Calculated properties

PbTi2O6 (space group #12), (110) surface plane | DFT-r2SCAN | E_surf 0.88 J m-2